{"compound": "MgTa2Se2S2", "space_group": "Pnnm", "method": "MS2", "remark": "doubtful: it includes the strain energy of another functional's geometry", "enthalpy of mixing ΔH_mix from the Pnnm end members MgTa2S4 and MgTa2Se4 [meV atom⁻¹]": 8.297}
{"compound": "TaNi4Ga (0 1 0) surface", "space_group": "C2/m", "system": "t_film = 7.8 Å", "method": "HSE06 hybrid DFT", "calculated E_g [eV]": 0.00}
{"compound": "MnPd4Cu2Ni2", "space_group": "Imm2", "method": "r2SCAN meta-GGA", "total magnetic moment per atom [μB per atom]": 0.71}
{"compound": "Rb2OsO4 (1 0 1) surface", "space_group": "I-42m", "system": "t_film = 15.2 Å", "method": "sX-LDA", "electron affinity (EA) [eV]": 2.99}
{"compound": "Zr2Fe3Ge", "space_group": "P63/mmc", "system": "Si substituting for Ge, 1 in 6", "method": "DFT (PBEsol)", "DOS within ~0.4 eV of E_F [states/eV per atom]": 0.679, "spin polarisation in the vicinity of the Fermi level [%]": -11.19, "net spin magnetisation per cell [Bohr magnetons]": 23.5, "maximum local spin moment [Bohr magnetons]": 1.610}
{"compound": "KFeO2", "space_group": "I-42d", "system": "Fe-site Mn, 1 of 8 replaced", "method": "HSE06 hybrid DFT", "calculated largest E_g near the Fermi energy [eV]": 3.278, "calculated gap between the highest occupied and lowest unoccupied levels [eV]": 3.278, "net spin magnetisation per cell [Bohr magnetons]": 1, "maximum local spin moment [Bohr magnetons]": 3.893}
{"compound": "La5Se4S (1 0 0) surface", "space_group": "I4/mmm", "system": "t_film = 6.3 Å", "method": "HSE06 hybrid DFT", "remark": "doubtful", "DOS within ~0.2 eV of E_F [states/eV per atom]": 0.404}
{"compound": "chalcopyrite AgInS2", "system": "In-site Ga, 1 of 10 replaced", "method": "r2SCAN meta-GGA", "substitutional energy [eV]": -0.20}
{"compound": "LaSnSe (1 0 0) surface", "space_group": "I4/mmm", "system": "t_film = 8.4 Å", "method": "DFT (PBEsol)", "workfunction [eV]": 4.35}
{"compound": "Zr2Ti3C5", "space_group": "Immm", "system": "Ta substituting for Ti (site 2 of 2), 1 in 15", "method": "BEEF-vdW", "DOS within ~0.4 eV of E_F [states/eV per atom]": 0.178}
{"compound": "PtAu5 (0 1 0) surface", "space_group": "Cmmm", "system": "t_film = 11.9 Å", "method": "HSE03", "remark": "doubtful: it includes the strain energy of another functional's geometry", "E_surf [J m⁻²]": 1.01}
{"compound": "BaCa2MgSe4", "space_group": "Cmcm", "method": "WC", "remark": "doubtful: it includes the strain energy of another functional's geometry", "formation energy [eV atom⁻¹]": -1.92}
{"compound": "Ta2MnRu", "space_group": "P4/mmm", "method": "HSE06 hybrid DFT", "calculated E_g [eV]": 0.00}
{"compound": "CdHg4S2Se3", "space_group": "I-4m2", "method": "PET-OMat-S (machine-learned potential)", "modulus of rigidity (Hill average) [GPa]": 15.20, "Young's modulus (Voigt–Reuss–Hill average) [GPa]": 40.91, "elastic tensor component C11 [GPa]": 70.65, "elastic tensor component C12 [GPa]": 23.56, "elastic tensor component C13 [GPa]": 38.95, "elastic tensor component C33 [GPa]": 54.70}
{"compound": "Ta2Mo3 (1 1 0) surface", "space_group": "P4/mmm", "system": "t_film = 9.0 Å", "method": "HSE12s", "remark": "doubtful", "DOS within ~0.2 eV of E_F [states/eV per atom]": 0.579}
{"compound": "Sr2N2F", "space_group": "C2/c", "system": "(010) surface, 4.2 Å film", "method": "r2SCAN meta-GGA", "calculated E_g [eV]": 0.00}